Simulation summary

crystal; space group; functional; result
beryllium gallium aluminum selenide BeGaAlSe4; I-4, no. 82; r²SCAN; "NN Be–Se separation 2.27 angstrom; NN Al–Se separation 2.41 angstrom; NN Ga–Se separation 2.41 angstrom"
lithium cerium titanium oxide LiCe2TiO6; P21/c, no. 14; r²SCAN+U; "NN Ti–O separation 1.95 angstrom; NN Li–O separation 2.10 angstrom; NN Ce–O separation 2.27 angstrom"
Fe4Sr2GeP3; Amm2, no. 38; r²SCAN; "NN Fe–P separation 2.28 angstrom; NN Fe–Ge separation 2.42 angstrom; NN Sr–P separation 3.18 angstrom; NN Sr–Ge separation 3.20 angstrom"
intermetallic CaLa3Al8; R3m, no. 160; r²SCAN; "closest Al–Al contact distance 2.85 angstrom; NN La–Al separation 3.34 angstrom; NN Ca–Al separation 3.35 angstrom"
ordered Mg0.25Zn0.75Te; I-42m, no. 121; r²SCAN+rVV10; "NN Zn–Te separation 2.64 angstrom; NN Mg–Te separation 2.76 angstrom"
rubidium thallium technetium bromide RbTl2TcBr8; P2/m, no. 10; r²SCAN+rVV10; "NN Tc–Br separation 2.49 angstrom; NN Tl–Br separation 3.00 angstrom; NN Rb–Br separation 3.48 angstrom"
AlBr2Cl; Amm2, no. 38; r²SCAN+rVV10; "NN Al–Cl separation 2.33 angstrom; NN Al–Br separation 2.49 angstrom"
CdTlSbCl6; P312, no. 149; r²SCAN+rVV10; "NN Cd–Cl separation 2.63 angstrom; NN Sb–Cl separation 2.67 angstrom; NN Tl–Cl separation 3.15 angstrom"
La5SbSe4; Immm, no. 71; r²SCAN+rVV10; "NN La–Se separation 3.04 angstrom; NN La–Sb separation 3.09 angstrom"
Rh3Pt4; Immm; r²SCAN; "closest Pt–Pt contact distance 2.73 angstrom; closest Rh–Rh contact distance 2.73 angstrom"
PdLi2TeO6; Pnn2, no. 34; r²SCAN; "NN Li–O separation 1.91 angstrom; NN Te–O separation 1.93 angstrom; NN Pd–O separation 1.98 angstrom"
La2Pt4Ge3As; P-4m2; r²SCAN; "NN Pt–Ge separation 2.49 angstrom; NN Pt–As separation 2.53 angstrom; NN La–Ge separation 3.31 angstrom"
Zr3C2S; P63/mmc, no. 194; r²SCAN; "NN Zr–C separation 2.27 angstrom; NN Zr–S separation 2.70 angstrom"
MgY6Si2Se14; P3, no. 143; r²SCAN; "NN Si–Se separation 2.25 angstrom; NN Mg–Se separation 2.69 angstrom; NN Y–Se separation 2.85 angstrom"
thallium barium niobium chloride Tl2BaNbCl8; P2/m, no. 10; r²SCAN+rVV10; "NN Nb–Cl separation 2.34 angstrom; NN Tl–Cl separation 3.01 angstrom; NN Ba–Cl separation 3.07 angstrom"
intermetallic VRh4Pt2; C2/m, no. 12; r²SCAN; "NN V–Rh separation 2.64 angstrom; closest Rh–Rh contact distance 2.65 angstrom; NN Rh–Pt separation 2.67 angstrom"